PBEsol on r²SCAN geometries predicts that Al on Ta's site in amorphous Ta75Si25 (mean over sites) (remark: not checked against measurements; a learned potential made the glass; sites were chosen for an easy hop of the host's atom) has a solute–vacancy binding energy for an adjacent Ta vacancy (positive = attraction) of 0.06 eV, a migration barrier into a neighboring Ta vacancy of 0.31 eV and a ΔEa vs Ta self-diffusion, vacancy hop (barrier difference − binding) of -0.19 eV.
RPBE on r²SCAN geometries predicts that Ag on Ta's site in amorphous Ta40W35Si25 (mean over sites) (remark: not checked against measurements; a learned potential made the glass; only 1 site gave a value; sites were chosen for an easy hop of the host's atom) has a solute–vacancy binding energy for an adjacent Ta vacancy (positive = attraction) of 0.29 eV, a migration barrier into a neighboring Ta vacancy of 0.30 eV and a ΔEa vs Ta self-diffusion, vacancy hop (barrier difference − binding) of -0.41 eV.